Formula	Symmetry	Case	Method	Mean Al–O distance (defect Al to 4 O neighbours) [Å]
cubic Y2O3	Ia-3	Al on Y's site, charge 0, C2 symmetry	PBEsol at r²SCAN's lattice	1.891